DFT results

At the DFT-r2SCAN level, an O atom (bonded to 2 Ga and 1 Zn; to 1 In, 2 Ga and 1 Zn without the defect; 3.46 Å from the defect) at interstitial H (charge -1; as a hydroxyl; nearest metals Ga at 2.5 Å, In at 2.6 Å, Zn at 2.6 Å, Zn at 3.0 Å and In at 3.1 Å) in amorphous In-Ga-Zn oxide (In:Ga:Zn = 3:2:1) (remark: not checked against measurements; a learned potential made the glass; it may ionize in a larger cell; metals trap two of the electrons, and in HSE06 such forms are almost never as stable as charge +1; includes a lasting rearrangement of the glass; without the cell's charged background, about 0.2 eV higher per unit of positive charge; with the core hole its sign may differ) shows an initial-state ΔBE(O 1s) vs. the O mean in the defect-free film of 0.41 eV and an initial-state O 1s core-level shift (CLS) from the same atom's binding energy in the pristine structure of -0.02 eV.
At the DFT-r2SCAN level, F on O's site next to Sr on Hf's site in HfZrO4 [Pc] (polar orthorhombic phase, Hf and Zr in alternate (001) planes, charge -1, on the O site with 2 Hf at 2.04 to 2.13 Å and 1 Zr at 2.17 Å) shows a Bader atomic charge at a single O site (distance to defect centre: 2.4 Å) of -1.31 e, a Bader atomic charge at a single O site (distance to defect centre: 2.6 Å) of -1.33 e, a Bader atomic charge at a single O site (distance to defect centre: 2.7 Å) of -1.34 e, a Bader atomic charge at a single O site (distance to defect centre: 2.8 Å) of -1.30 e, a Bader atomic charge at a single Hf site (distance to defect centre: 2.9 Å) of 2.66 e and a Bader atomic charge at a single Zr site (distance to defect centre: 2.9 Å) of 2.67 e.
According to RPBE, F at a (11-24)[1-100] STGB in hcp Ru (boundary loaded with 1.55 solute atoms per nm²) (remark: the same calculation in r2SCAN missed its lab check) has a strongest-binding-site segregation energy, relative to the most stable site in bulk Ru (negative if bound) of -1.76 eV.
At the DFT-r2SCAN level, a Zn atom (bonded to 4 O at 1.93 to 2.04 Å) in amorphous In-Ga-Zn-O (In:Ga:Zn = 5:1:6) (quenched structure 5, no defects) (remark: such values missed their lab check; a learned potential made the glass) shows a C_Q (e²qQ/h) of ⁶⁷Zn of -15.8 MHz and an electric-field-gradient (EFG) asymmetry η of 0.60.
According to HSE06 on r²SCAN geometries, heavily beryllium-doped GaP (F-43m, 1.5×10²¹ dopant atoms/cm³ on 6.25% of the gallium sites) (neutral dopants on a regular lattice, r2SCAN cell of the dopant-free crystal, SOC off) (remark: not checked against measurements) has an EV − EF (undoped host with the same number of holes in jellium) of 0.346 eV.
At the DFT-HSE06 level, Ti_Hf in the Ru(0001)/a-HfO2/Ru(0001) stack (2.8 angstrom from the electrode's outer atomic plane at interface no. 1, bonding partners 5 O and 3 Ru, 10.5×10¹³ per square centimetre) (remark: one site in one model; run without spin) shows a number of electrons the electrode gains from the defect, from Bader analysis of -0.08 and a Bader effective charge of the Ti atom (negative = electrons gained) of 2.14 e.
At the r²SCAN+rVV10 level, Mg-Si co-doped wurtzite GaN with 8.33% Mg and 8.33% Si on the cation sites (biaxially strained (0%) (0001) film, single Ga40Mg4Si4N48 SQS, coherent polarization reversal through the layered hexagonal phase) shows a mean anion–cation relative displacement of 1.268 Å and a mean effective charge of an anion over its switching displacement of -2.98 e.
At the PBE0-D3(BJ)//ωB97X-D3(BJ) level, the reactant complex of the gas-phase ligand exchange Nb((CH3)3CN)(N(CH3)2)3 + BCl3 → Nb((CH3)3CN)(N(CH3)2)2Cl + BCl2N(CH3)2 (spin-zero state) (remark: not checked against measurements) shows a relative enthalpy at 298 K (vs. separated reactants) of -169.2 kJ mol⁻¹.